Calculated properties

1. ScAlN<sub>2</sub> (space group P3m1), (11-20) face, d<sub>slab</sub> = 10.0 Å: DFT-PBEsol γ<sub>surf</sub> 1.54 J/m^2
2. (010)-oriented orthorhombic La2HgPbSi2 surface (space group Imm2, no. 44), 6.8 Å thick: DFT (LDA) (remark: doubtful: it includes the strain energy of another functional's geometry) γ<sub>surf</sub> 0.94 J/m^2
3. In<sub>2</sub>NAs (space group P3m1), (11-20) face, d<sub>slab</sub> = 3.9 Å: DFT-PBEsol γ<sub>surf</sub> 0.32 J/m^2
4. CoNiB (space group Ima2), (0 1 0) face, d<sub>slab</sub> = 5.0 Å: PET-OMat-S (machine-learned potential) γ<sub>surf</sub> 2.81 J/m^2
5. corundum-type diindium trioxide, (10-11) face, d<sub>slab</sub> = 9.1 Å: DFT-PBEsol γ<sub>surf</sub> 1.54 J/m^2
6. titanium monoaluminide (space group P-6m2), (11-20) face, d<sub>slab</sub> = 5.8 Å: DFT-r2SCAN (remark: doubtful: it includes the strain energy of another functional's geometry) γ<sub>surf</sub> 1.55 J/m^2
7. HfSiC2 (space group R3m), (11-20) surface, 9.8 Å film: PET-MAD-S 1.6 (machine-learned potential) γ<sub>surf</sub> 1.51 J/m^2
8. FeNiB2 (space group Pmn21), (010) surface, 10.4 Å film: DFT-PBEsol (remark: doubtful: it includes the strain energy of another functional's geometry) γ<sub>surf</sub> 2.81 J/m^2
9. Si<sub>3</sub>CGe<sub>2</sub> (space group I-4m2), (1 0 0) face, d<sub>slab</sub> = 5.5 Å: PET-OMat-S (machine-learned potential) γ<sub>surf</sub> 1.00 J/m^2
10. CoNiAl2 (space group P21), (001) surface, 13.7 Å film: vdW-DF2 (remark: doubtful: it includes the strain energy of another functional's geometry) γ<sub>surf</sub> 2.00 J/m^2
11. In<sub>2</sub>GaP<sub>3</sub> (space group P3m1), (11-20) face, d<sub>slab</sub> = 10.1 Å: DFT-PBEsol γ<sub>surf</sub> 0.69 J/m^2
12. dibarium stannate (space group I4/mmm), (0 0 1) face, d<sub>slab</sub> = 6.7 Å: rigid-ion Morse (force field) γ<sub>surf</sub> 0.62 J/m^2
13. bismuth antimonide (space group R3m), (11-20) face, d<sub>slab</sub> = 13.3 Å: rSCAN (remark: doubtful: it includes the strain energy of another functional's geometry) γ<sub>surf</sub> 0.33 J/m^2
14. ZnSb2 (space group Pa-3), (001) surface, 16.4 Å film: DFT (LDA) γ<sub>surf</sub> 0.39 J/m^2
15. NaCl-type indium(II) telluride, (1 1 0) face, d<sub>slab</sub> = 8.7 Å: DFT-PBEsol (remark: doubtful) γ<sub>surf</sub> 0.39 J/m^2
16. B<sub>3</sub>AlP<sub>2</sub>As<sub>2</sub> (space group Cm), (0 1 0) face, d<sub>slab</sub> = 8.5 Å: DFT (LDA) (remark: doubtful: it includes the strain energy of another functional's geometry) γ<sub>surf</sub> 1.19 J/m^2
17. germanium(II) telluride (space group P6<sub>3</sub>/mmc), (10-10) face, d<sub>slab</sub> = 18.4 Å: DFT-r2SCAN (remark: doubtful: it includes the strain energy of another functional's geometry) γ<sub>surf</sub> 0.26 J/m^2
18. Pb<sub>5</sub>S<sub>4</sub>Se (space group C2/m), (0 1 0) face, d<sub>slab</sub> = 4.3 Å: DFT-PBE γ<sub>surf</sub> 0.17 J/m^2
19. CrCoCu (space group Imm2), (100) surface, 3.7 Å film: optB88-vdW (remark: doubtful: it includes the strain energy of another functional's geometry) γ<sub>surf</sub> 2.85 J/m^2
20. rock-salt tin monophosphide (space group Fm-3m), (0 0 1) face, d<sub>slab</sub> = 16.8 Å: DFT-PBE (remark: doubtful) γ<sub>surf</sub> 0.45 J/m^2
21. Co<sub>6</sub>Pd (space group C2/m), (1 0 0) face, d<sub>slab</sub> = 7.8 Å: MACE-MPA-0 (machine-learned potential) γ<sub>surf</sub> 2.48 J/m^2
22. B2 MgRh, (1 1 0) face, d<sub>slab</sub> = 11.0 Å: DFT-PBE γ<sub>surf</sub> 1.54 J/m^2
23. 1T-platinum ditelluride, (11-20) face, d<sub>slab</sub> = 10.1 Å: DFT-PBE γ<sub>surf</sub> 0.65 J/m^2
24. MgHgTe<sub>2</sub> (space group R3m), (11-20) face, d<sub>slab</sub> = 4.6 Å: PET-OMAD-S (machine-learned potential) γ<sub>surf</sub> 0.22 J/m^2
25. fct iron platinum, (1 1 0) face, d<sub>slab</sub> = 7.6 Å: PET-OMat-S (machine-learned potential) γ<sub>surf</sub> 2.21 J/m^2
26. L12 Au3Ag (space group Pm-3m), (111) surface, 7.0 Å film: AM05 (remark: doubtful: it includes the strain energy of another functional's geometry) γ<sub>surf</sub> 1.19 J/m^2
27. TiWO<sub>5</sub> (space group Pmn2<sub>1</sub>), (1 0 0) face, d<sub>slab</sub> = 3.8 Å: DFT-r2SCAN γ<sub>surf</sub> 0.55 J/m^2
28. ZrNbZn<sub>2</sub> (space group Amm2), (0 1 0) face, d<sub>slab</sub> = 9.5 Å: DFT-PBE γ<sub>surf</sub> 1.53 J/m^2
29. yttrium monoaluminate (space group R-3c), (11-20) face, d<sub>slab</sub> = 5.3 Å: DFT-PBE (remark: doubtful: it includes the strain energy of another functional's geometry) γ<sub>surf</sub> 1.20 J/m^2
30. PbBi (space group Fm-3m), (0 0 1) face, d<sub>slab</sub> = 9.6 Å: RPBE (remark: doubtful: it includes the strain energy of another functional's geometry) γ<sub>surf</sub> 0.17 J/m^2
31. Li<sub>2</sub>MnO<sub>2</sub>F (space group Cc), (0 1 0) face, d<sub>slab</sub> = 8.7 Å: DFT-PBEsol γ<sub>surf</sub> 1.18 J/m^2
32. Ga<sub>2</sub>NAs (space group P3m1), (11-20) face, d<sub>slab</sub> = 3.6 Å: DFT-PBEsol γ<sub>surf</sub> 0.15 J/m^2